Computed values

compound	space group	theory	momentum-space separation Δk of the Weyl nodes nearest the Fermi energy from HSE06 [Å⁻¹]	log₁₀ of the HSE06 free-electron density n (cm⁻³) at 300 K
chalcopyrite ZnGeSb2	-	HSE06 with spin-orbit coupling	0.00	15.1
rhombohedral HgGaSbTe	R3m, #160	HSE06 with spin-orbit coupling	0.00	17.4